Simulation summary

amorphous ternary oxide containing indium and gallium in a mole ratio of 1 to 2, O atom (bonded to 2 In and 1 Ga; 2.63 Å from the defect) at interstitial H (charge -1; as H on metal; nearest metals Ga at 1.8 Å, In at 2.0 Å, In at 2.1 Å, Ga at 3.0 Å and Ga at 3.6 Å) by HSE06 on r²SCAN geometries (remark: such values missed their lab check; a learned potential made the glass; usually not the lowest form at this charge) => quadrupole coupling C_Q of ¹⁷O 6.20 MHz
alpha-bismuth telluride, Ge substituting for Te, Wyckoff position 6c, coordinated by 3 Bi and 2 Te at 3.36 Å on average by HSE06 hybrid DFT (remark: spin-orbit coupling matters here, and is left out; this method missed its lab check) => transition level above valence band (+4/-2) 0.35 eV, transition level below conduction band (+4/-2) 0.51 eV
Ga3AlP4 (P-43m), Ta on Ga's site, an ordered alloy by HSE06 hybrid DFT => distance from the Ta atom to its nearest neighbour, P (charge -1) 2.43 Å, displacement of the Ta atom from the lattice site (charge -1) 0.10 Å
a free-standing (001) film of 6 cation layers cut from antipolar orthorhombic (Pbca) ZrO2, indexed on a 10.1 × 5.3 × 5.1 Å cell, bare, doped with 1 Si for Zr per 53 Å² cell, dopants in the outermost cation layer by r²SCAN+rVV10 (remark: not checked against measurements) => mean effective coordination number of Si 3.9, mean bond length of Si 1.632 Å, mean Bader charge of Si 3.21 e, mean change in the bond vectors far from the dopants 0.02 Å
Cu(100) slab, initially bare, with F surface coverage of 1.0 atoms per square nanometre, reaction HF(g) → F(surface) + 1/2 H2(g), surface area of 1.01 nm² per cell by RPBE//r²SCAN+rVV10 (remark: r2SCAN+rVV10 missed its lab check) => mean reaction energy (from zero up to this coverage) 0.03 eV
gas-phase silylation TS for W(CH3)6 + Si2H6 → W(SiH3)(CH3)5 + SiH3CH3, on the singlet potential energy surface by ωB97X-D3(BJ) => magnitude of the imaginary frequency 80 cm-1, W-Si distance (additional bond between the two reactants) 2.79 Å, W-Si Mayer bond order (additional bond between the two reactants) 0.39, C-Si distance (shorter additional bond between the two reactants) 2.55 Å, C-Si Mayer bond order (shorter additional bond between the two reactants) 0.18, C-Si distance (longer additional bond between the two reactants) 2.65 Å
P21/c HfO2 with 6.25% of the cations replaced by Lu, charge-balanced by O vacancies at 1.56% site concentration, on a (111) polar-phase template at -2% epitaxial strain, in its own energetically favored orientation, one Hf30Lu2O63 quasirandom configuration by r²SCAN+rVV10 (remark: the monoclinic phase is strongly distorted) => mean Born effective charge of Lu 3.86 e, mean Born effective charge of Hf 5.13 e, mean Born effective charge of O -2.57 e
zinc-blende ZnS (F-43m), S on Zn's site, net spin 0 μB at charge 0 and 1 μB at charge -1 by HISS (remark: this method missed its lab check) => transition level above valence band (0/-1) 2.20 eV, transition level below conduction band (0/-1) 1.72 eV
TiSi2 (Cmcm), V migration by the vacancy mechanism, on Ti's site, paired with a vacancy of Ti, axes a < c < b by RPBE on r²SCAN geometries (remark: the same calculation in r2SCAN missed its lab check; an upper bound) => activation energy of diffusion at a fixed vacancy concentration 4.41 eV
an As vacancy with added 2 H near the interface of Al2O3 on Ga-terminated GaAs(001), 1.7 Å into the GaAs from interface 1, the upper cation-terminated (001) face of GaAs against Al2O3 by HSE06 hybrid DFT (remark: one site in one model; the passivant doesn't stay bonded at the defect; the defect moves or rebonds away from this site; its depth differs with its charge) => net spin moment (charge state +3) 0.00 μB
amorphous ternary oxide containing indium and gallium in a mole ratio of 1 to 1, Ga atom (bonded to 4 O; 3.85 Å from the defect) at an O vacancy holding one H (charge +1; as H on metal; the missing O was bonded to 3 In and 1 Ga; nearest metals Ga at 1.9 Å, In at 2.3 Å, In at 2.6 Å, In at 2.7 Å and Ga at 3.6 Å) by r2SCAN meta-GGA (remark: such values missed their lab check; a learned potential made the glass) => quadrupole coupling C_Q of ⁷¹Ga 11.6 MHz, field-gradient asymmetry η 0.12
palladium (No. 225), under [111] uniaxial tensile stress by r2SCAN meta-GGA (remark: not checked against measurements; a lower, probably false magnetic state was set aside; approximate; only a few wavevectors were tested) => true stress at the first instability (an elastic one) 11.9 GPa, engineering tensile strain at the first instability 8.0 %